When the etch step *RuO + *Cl → RuOCl(g) (the Ru is an adatom, and takes Cl from the terrace) on Ru(0001) with its terrace covered by 6.0 Cl per nm² (1.01 nm^2 surface supercell) is calculated with rev-vdW-DF2//r²SCAN+rVV10 (remark: not checked against measurements; other bonds change too; the product is barely a minimum), the backward barrier from the adsorbed product state is 0.01 eV.